Computed values

Compound; Symmetry; Case; Theory; Mean distance to the nearest neighbour [Å]; Distance between the film's outermost nuclei [Å]; Shortest distance between two atoms [Å]
KYF4; R-3m; (11-20) surface, 5.9 Å film; DFT (PBEsol); 2.238; 5.261; 2.088
In2PSb(11-20) surface; P3m1, trigonal; 6.7 Å slab; DFT (PBE); 2.636; 5.253; 2.534